Simulation summary

Si(100)-(2×1):H with one H on each dimer atom, etch step (*O)(*Si)(*SiH)SiF + HF(g) + H2O(g) → (*O)(*Si)SiF2 + *SiH2 + H2O(g) (HF breaking the Si-Si dimer bond, with H2O as the proton's relay; O inserted in one of its back bonds), surface unit cell of 1.18 nm²; transition-state theory on ωB97M-V//r2SCAN+rVV10 (remark: r2SCAN+rVV10 missed its lab check on barriers); log10 of the kinetic constant in s⁻¹ for the adsorbed molecule passing over the barrier at 25 °C: -8.8; log10 of the kinetic constant in s⁻¹ for the adsorbed molecule passing over the barrier at 250 °C: -0.4; log10 of the kinetic constant in s⁻¹ for the adsorbed molecule passing over the barrier at 600 °C: 4.0
OH-terminated amorphous SiO2 (4.1 OH nm⁻²), etch step (*O)2SiF2 + HF(g) + iPrOH(g) → (*O)SiF3 + *OH + CH3(CH(CH3)(OH))(g) (HF breaking the Si-O back bond, with iPrOH as the proton's relay; once the site has reacted with 1 HF), reacting Si: initial d(Si-F) = 1.57, 1.58 Å, d(Si-O) = 1.60, 1.61 Å, 1.61 Å bond broken, 1.45 nm² supercell; transition-state theory on RPBE//r2SCAN+rVV10 (remark: r2SCAN+rVV10 missed its lab check on barriers; one patch of a glass that a learned potential made; one site of one small amorphous model; the products lie above the transition state; the surface is metastable, as it has a lower form); log base 10 of the per-second reaction rate constant of the adsorbed species at 25 °C: -0.4; log base 10 of the per-second reaction rate constant of the adsorbed species at 250 °C: 5.4
H/Si(001)-(2×1), H-covered everywhere but the reaction site, reaction Br* + H* → HBr(g) (recombinative desorption) at the two atoms of one dimer (Ge-Br and Ge-H), surface cell area 2.36 nm²; transition-state theory on ωB97M-V//r2SCAN+rVV10 (remark: r2SCAN+rVV10 missed its lab check on barriers; the products lie above the transition state; the saddle may be that of another motion); log₁₀ of the first-order rate constant for barrier crossing at 400 °C, in s⁻¹: -1.3; log₁₀ of the first-order rate constant for barrier crossing at 600 °C, in s⁻¹: 2.3; log₁₀ of the first-order rate constant for barrier crossing at 800 °C, in s⁻¹: 4.6; log₁₀ of the first-order rate constant for barrier crossing at 1000 °C, in s⁻¹: 6.1